First-principles data

At the rev-vdW-DF2 level, HfSn₄SSe₉ in Cm (remark: doubtful: the gap is so narrow that the bands may be inverted) shows a hole mass (harmonic mean over directions) of 0.338 m_e.

According to WC, Rb₂K₂LiAgAs₂ in P1̄ (remark: doubtful) has a hole mass (harmonic mean over directions) of 3.540 m_e.

At the r²SCAN level, BaSr3Cu2Si4O14 in Cm (remark: doubtful) shows a hole mass (harmonic mean over directions) of 2.279 m_e.

According to r²SCAN, Mg2CdZnO4 in Cm (remark: doubtful) has a hole mass (harmonic mean over directions) of 0.904 m_e.

According to TM, Cs2LaBiSe4 in P2/m has a hole mass (harmonic mean over directions) of 0.568 m_e.

At the GGA-PBEsol level, AlGaTiO₅ in Cmc2₁ shows a hole mass (harmonic mean over directions) of 1.151 m_e and an energy of mixing from Al2TiO5 and Ga2TiO5 in the Cmcm structure of 3.733 meV/atom.

According to rVV10, Li₂ReI₆ in P3̄1m (remark: not the ground state; doubtful) has a hole mass (harmonic mean over directions) of 1.149 m_e.

At the GGA-PBEsol level, Be₈Se₅O₃ in Cm shows a hole mass (harmonic mean over directions) of 0.515 m_e, a highest zone-centre vibration of the computed cell of 742.0 cm⁻¹ and a median energy of the optical transitions of 6.780 eV.

According to TASK, AlBSb₂ in I4̄2d has a hole mass (harmonic mean over directions) of 0.304 m_e.

At the GGA-PBEsol level, CdZn₂Te₃ in Cmc2₁ shows a hole mass (harmonic mean over directions) of 0.204 m_e, a shear modulus (Hill average) of 19.70 GPa, a Young's modulus (Hill average) of 51.83 GPa, a Poisson's ratio (Hill average) of 0.316 and a longitudinal speed of sound in a polycrystal of 3.548 km/s.

According to rev-vdW-DF2, titanium dichloride in Cm (remark: doubtful: it relaxed to a cell whose proportions differ from the given one's by over 8%) has a hole mass (harmonic mean over directions) of 0.936 m_e.

According to r²SCAN, AgCdAlTe₃ in Cm (remark: doubtful) has a hole mass (harmonic mean over directions) of 0.641 m_e.

According to HSE, HgSb₂Se₂Cl₂ in C2/m has a hole mass (harmonic mean over directions) of 2.469 m_e.

At the HSE level, NaAuBr₂ in R3̄m (remark: doubtful) shows a hole mass (harmonic mean over directions) of 1.547 m_e.

According to r2SCAN+D3(BJ), a sheet of SiBiTe3 in R-3 (1 layer) has a hole mass (harmonic mean over directions) of 0.816 m_e.

According to GGA-PBEsol, GaAl₇Sb₂As₆ in Pmm2 has a hole mass (harmonic mean over directions) of 0.199 m_e and an energy of mixing from GaAl7As8 and GaAl7Sb8 in the Pmm2 structure of 35.22 meV/atom.

At the r²SCAN level, AlIn₂B₃P₃Sb₃ in P31m shows a hole mass (harmonic mean over directions) of 0.234 m_e, a shear modulus (Hill average) of 55.06 GPa, a Young's modulus (Hill average) of 135.0 GPa, an energy of mixing from InBPSb and AlBPSb in the P3m1 structure of -5.185 meV/atom, a Poisson's ratio (Hill average) of 0.226 and a Vickers hardness (empirical estimate) of 8.314 GPa.

According to LDA, KPdH in Cmcm (remark: doubtful) has a hole mass (harmonic mean over directions) of 1.273 m_e.

At the optB88-vdW level, CsSrBiBr₆ in P312 (remark: doubtful) shows a hole mass (harmonic mean over directions) of 5.942 m_e.

According to r²SCAN, Zn₆Se₅Te in P31m has a hole mass (harmonic mean over directions) of 0.324 m_e.

According to optB88-vdW, BaTlAs in P3m1 has a hole mass (harmonic mean over directions) of 0.301 m_e.

According to r²SCAN, NaBaSrO₆I in F4̄3m (remark: doubtful) has a hole mass (harmonic mean over directions) of 1.552 m_e.

According to MS0, AlZrTaO₆ in P4₂nm has a hole mass (harmonic mean over directions) of 1.972 m_e.

At the r2SCAN+rVV10 level, a two-dimensional structure of SnAt₂ in P6₃mc (2 layers thick) shows a hole mass (harmonic mean over directions) of 1.026 m_e.